DFT results

1. Cu (Fm-3m), adsorbed atomic Cl on the (111) surface, unreconstructed, with the B step (close-packed, with a triangular microfacet), on the vicinal (332) surface with terraces 11.7 Å wide, one Cl per 7.6 Å of step, with Cl in the terrace's middle, in an hcp hollow, bonded to 3 Cu of the terrace: DFT (PBEsol) (remark: not checked against measurements) E − E(most stable terrace site) 0.00 eV